Computed values

PBE+D3 gives lunar caustic (No. 167) (on the lattice of NaNO3) (remark: doubtful) an average electron effective mass of 2.25 m0.
r2SCAN gives hexagonal WC (P-6m2) an electrical resistivity at 300 K of 13 micro-ohm cm. Experimentally, it has a resistivity of 19.2 μΩ cm (printed as conductivity).
LDA predicts that La4PTe3 (Pm-3m) has a bulk elastic modulus of 71 GPa.
PBEsol gives hexagonal close-packed yttrium a unit-cell edge length a of 3.598 Å, a length of lattice vector c of 5.594 Å, a D_calc of 4.707 g cm⁻³, a mean nearest-neighbour distance of 3.484 Å, a minimum distance from Y to its nearest neighbors of 3.484 Å and a longest Y–neighbour distance in the first coordination sphere of 3.598 Å. In experiments on it, a = 3.65, c = 5.73 Å (hcp, 298 K) and the density is 4469 kg/m³ (293 K).
MACE-MPA-0 (machine-learned potential) predicts that hcp lutecium (+3% biaxial strain in the (0001) plane) (remark: without LO-TO splitting) has a highest phonon wavenumber at q = 0 (without LO–TO splitting) of 66 1/cm.
r2SCAN predicts that HfSiC2 (No. 115) (-1% biaxial strain in the (001) plane) has a volume per atom of 13 A^3/atom.
PBE gives LiCa (No. 221) a DOS within ~0.2 eV of EF of 0.912 states/eV per atom, a Fermi-surface average of vF of 5.467 10⁵ m/s, a G_VRH of 8.77 GPa, a Young's modulus (Voigt–Reuss–Hill average) of 22.39 GPa, a c11 of 23.91 GPa and a c12 of 13.18 GPa.
PBE predicts that PdSiGe (I-4m2) (on the lattice of PdPtGe) has a DOS within ~0.2 eV of EF of 0.421 states/eV per atom and a Fermi-surface average of vF of 6.167 10⁵ m/s.